Calculated properties

Calculations on SiH4 adsorbed on the bare (111) facet of Ni (coverage 1.20 per nm², reacted: split into SiH3 (on Ni) and H (on Ni), 1 Si-H bond opened) with RPBE (remark: the same calculation in r2SCAN+rVV10 missed its lab check) yield an E_ads for reactive adsorption from the gas phase (negative if exothermic) of -1.46 eV. With ωB97M-V//r2SCAN+rVV10, we obtain for acetic acid adsorbed on bare α-Al2O3(0001) (coverage 0.73 per nm², reacted: split into C2H3O2 (on Al) and H (on O), 1 O-H bond opened) (remark: other products may be lower) an E_ads for reactive adsorption from the gas phase (negative if exothermic) of -2.33 eV. Calculations on RuO4 adsorbed on bare Ge(100), with buckled dimers (p(2×2)) (coverage 0.78 per nm², reacted: its Ru on 1 Ge, 3 of its O on 1 Ge, 1 of its O on 2 Ge, inserted into a surface bond, and in the surface 2 Ge-Ge bonds opened) with rev-vdW-DF2//r2SCAN+rVV10 (remark: the same calculation in r2SCAN+rVV10 missed its lab check; other products may be lower) yield an E_ads for reactive adsorption from the gas phase (negative if exothermic) of -2.92 eV. With HSE06-D3//r2SCAN+rVV10, we obtain for SiCl4 on a fluorinated β-Ga2O3(010) slab with 2.9 terminal and 8.7 bridging F per square nanometre (coverage 0.73 per nm², reacted: split into SiCl3 (on F) and Cl (on Ga), 1 Si-Cl bond opened) (remark: not checked against measurements; the surface is metastable, as it has a lower form; other products may be lower) an E_ads for reactive adsorption from the gas phase (negative if exothermic) of -1.47 eV. Calculations on MoO2Cl2 on a Si(100)-(2×1) slab whose dimers each hold one OH and one H, with all OH on the same side of the row (coverage 0.85 per nm², reacted: 1 of its O on 1 Si, its Mo on 1 Si, inserted into a surface bond, and in the surface 1 Si-Si bond opened) with r2SCAN+rVV10 (remark: not checked against measurements; other products may be lower) yield an E_ads for reactive adsorption from the gas phase (negative if exothermic) of -1.41 eV. Calculations on H2Se adsorbed on β-Si3N4(0001) with 6.0 NH2 and 6.0 NH per nm² (coverage 0.67 per nm², reacted: split into SeH (unbound) and H (on N), 1 Se-H bond opened) with ωB97M-V//r2SCAN+rVV10 (remark: not checked against measurements; other products may be lower) yield an E_ads for reactive adsorption from the gas phase (negative if exothermic) of -0.24 eV. Calculations on HCl on O-precovered Ir(111) (quarter monolayer, fcc hollows, 2×2 periodicity) (coverage 0.98 per nm², reacted: split into Cl (on Ir) and H (on Ir), 1 Cl-H bond opened) with RPBE (remark: not checked against measurements; other products may be lower) yield an E_ads for reactive adsorption from the gas phase (negative if exothermic) of -0.58 eV. With RPBE-D3//r2SCAN+rVV10, we obtain for butanal adsorbed on Si0.5Ge0.5(100)-(2×1), with one H on each dimer atom (coverage 0.82 per nm², reacted: C4H9O (with H from the surface, on Si)) (remark: not checked against measurements; one random arrangement of the alloy; other products may be lower) an E_ads for reactive adsorption from the gas phase (negative if exothermic) of -1.63 eV. Calculations on BCl3/fluorinated rutile-SnO2(110) (F_t 4.7 nm⁻², F_br 4.7 nm⁻²) (coverage 0.78 per nm², reacted: split into BFCl2 (with F from the surface, unbound) and Cl (on Sn), 1 B-Cl bond opened) with HSE06-D3//r2SCAN+rVV10 (remark: not checked against measurements; depends on the slab's thickness; other products may be lower) yield an E_ads for reactive adsorption from the gas phase (negative if exothermic) of -1.33 eV. With rev-vdW-DF2, we obtain for SiH3(NEt2) adsorbed on bare Ru(0001) (coverage 0.99 per nm², reacted: split into SiC4H10N (on Ru) and 3 × H (on Ru), 2 Si-H and 1 C-H bonds opened) (remark: the same calculation in r2SCAN+rVV10 missed its lab check) an E_ads for reactive adsorption from the gas phase (negative if exothermic) of -3.99 eV. With HSE06-D3//r2SCAN+rVV10, we obtain for atomic H adsorbed on α-cristobalite SiO2(101) with 4.9 OCH3 per nm² (coverage 0.61 per nm², reacted: CH4 (with CH3 from the surface, unbound)) (remark: not checked against measurements; other products may be lower) an E_ads for reactive adsorption from the gas phase (negative if exothermic) of -1.62 eV. Calculations on InMe3 adsorbed on bare InP(110) (coverage 0.68 per nm², reacted: split into InC2H6 (on In and P) and CH3 (on P), 1 In-C bond opened) with RPBE-D3//r2SCAN+rVV10 (remark: the same calculation in r2SCAN+rVV10 missed its lab check; other products may be lower) yield an E_ads for reactive adsorption from the gas phase (negative if exothermic) of -1.63 eV. With vdW-DF2, we obtain for InCl3 adsorbed on the bare (110) facet of W (coverage 0.88 per nm², reacted: split into In (on W) and 3 × Cl (on W), 3 In-Cl bonds opened) (remark: the same calculation in r2SCAN+rVV10 missed its lab check; counts from the monomer, though the vapour can be largely dimers) an E_ads for reactive adsorption from the gas phase (negative if exothermic) of -4.43 eV. Calculations on the NF3 + clean bixbyite Y2O3(111) system (coverage 0.52 per nm², reacted: split into NOF (with O from the surface, on Y) and 2 × F (on Y), 2 F-N bonds opened) with rev-vdW-DF2//r2SCAN+rVV10 (remark: not checked against measurements; other products may be lower) yield an E_ads for reactive adsorption from the gas phase (negative if exothermic) of -6.14 eV. With r2SCAN+rVV10, we obtain for trimethylindium on a clean rhodium (111) surface (coverage 1.01 per nm², reacted: split into InCH3 (on Rh) and 2 × CH3 (on Rh), 2 In-C bonds opened) (remark: this method missed its lab check) an E_ads for reactive adsorption from the gas phase (negative if exothermic) of -3.69 eV. With r2SCAN+rVV10, we obtain for XeF2 adsorbed on bare RuAl(110) (coverage 1.00 per nm², reacted: split into Xe (on Ru), F (on Al) and F (on Al and Ru), 2 Xe-F bonds opened) (remark: this method missed its lab check) an E_ads for reactive adsorption from the gas phase (negative if exothermic) of -6.48 eV. Calculations on F2 on bare CoSi2(111) terminated by a Si-Co-Si trilayer (coverage 0.91 per nm², reacted: split into 2 × F (on Si), 1 F-F bond opened) with rev-vdW-DF2 (remark: not checked against measurements) yield an E_ads for reactive adsorption from the gas phase (negative if exothermic) of -7.67 eV. Calculations on hexafluoroacetylacetone (enol) adsorbed on bare monoclinic HfO2(-111) (coverage 0.76 per nm², reacted: split into C5HO2F6 (on Hf) and H (on O), 1 O-H bond opened) with ωB97M-V//r2SCAN+rVV10 (remark: not checked against measurements; other products may be lower) yield an E_ads for reactive adsorption from the gas phase (negative if exothermic) of -3.09 eV. With ωB97M-V//r2SCAN+rVV10, we obtain for XeF2 adsorbed at the bare (101) facet of anatase-phase TiO2 (coverage 0.86 per nm², reacted: split into Xe (unbound) and 2 × F (on Ti), 2 Xe-F bonds opened) (remark: not checked against measurements; other products may be lower) an E_ads for reactive adsorption from the gas phase (negative if exothermic) of -2.06 eV. With RPBE-D3//r2SCAN+rVV10, we obtain for Si2Cl6 on hydroxylated h-La2O3(0001) (10.0 OH/nm²) (coverage 0.83 per nm², reacted: split into Si2Cl5 (on O) and Cl (on La), 1 Si-Cl bond opened) (remark: not checked against measurements; one of several forms of this termination; the surface is metastable, as it has a lower form; other products may be lower) an E_ads for reactive adsorption from the gas phase (negative if exothermic) of -2.89 eV. With r2SCAN+rVV10, we obtain for GaMe3 adsorbed on Mo(110), with half a layer of O in threefold hollows (2×1) (coverage 0.89 per nm², reacted: split into GaC2H6 (on O) and CH3 (on Mo), 1 Ga-C bond opened) (remark: not checked against measurements; other products may be lower) an E_ads for reactive adsorption from the gas phase (negative if exothermic) of -1.92 eV. With RPBE-D3//r2SCAN+rVV10, we obtain for AlCl3 precursor or reactant on an unpassivated monoclinic ZrO2(-111) surface (coverage 0.75 per nm², reacted: split into AlCl2 (on O and Zr) and Cl (on Zr), 1 Al-Cl bond opened) (remark: not checked against measurements; counts from the monomer, though the vapour can be largely dimers; other products may be lower) an E_ads for reactive adsorption from the gas phase (negative if exothermic) of -2.82 eV. With RPBE-D3//r2SCAN+rVV10, we obtain for HCl/AlN(10-10), clean surface (coverage 1.08 per nm², reacted: split into Cl (on Al) and H (on N), 1 Cl-H bond opened) (remark: not checked against measurements) an E_ads for reactive adsorption from the gas phase (negative if exothermic) of -3.26 eV. With rev-vdW-DF2//r2SCAN+rVV10, we obtain for SiMe3Cl adsorbed on bare wurtzite ZnO(10-10) (coverage 0.75 per nm², reacted: split into SiC3H9 (on O) and Cl (on Zn), 1 Si-Cl bond opened) (remark: not checked against measurements; other products may be lower) an E_ads for reactive adsorption from the gas phase (negative if exothermic) of -1.97 eV. With RPBE-D3//r2SCAN+rVV10, we obtain for H2S on the SrO-terminated, hydroxylated tetragonal SrTiO3(001) surface (3.3 nm⁻² OH bridging two Sr atoms, 3.3 nm⁻² lattice OH) (coverage 0.83 per nm², reacted: split into SH (on Sr) and H (on O), 1 S-H bond opened) (remark: not checked against measurements; the real surface's reconstruction is left out; the surface is metastable, as it has a lower form; other products may be lower) an E_ads for reactive adsorption from the gas phase (negative if exothermic) of -1.22 eV. Calculations on F2 adsorbed on bare cubic TaN(100), distorted (coverage 0.65 per nm², reacted: split into 2 × F (on Ta), 1 F-F bond opened) with rev-vdW-DF2 (remark: the same calculation in r2SCAN+rVV10 missed its lab check; the thin slab distorts; the surface is metastable, as it has a lower form) yield an E_ads for reactive adsorption from the gas phase (negative if exothermic) of -9.41 eV. With r2SCAN+rVV10, we obtain for AlH3(NMe3) adsorbed on bare NiSi(010), in the setting Pnma, whose b is the shortest axis (coverage 0.89 per nm², reacted: split into AlC3H11N (on Ni and Si) and H (on Si), 1 Al-H bond opened) (remark: not checked against measurements; the thin slab distorts; the surface is metastable, as it has a lower form; other products may be lower) an E_ads for reactive adsorption from the gas phase (negative if exothermic) of -3.56 eV.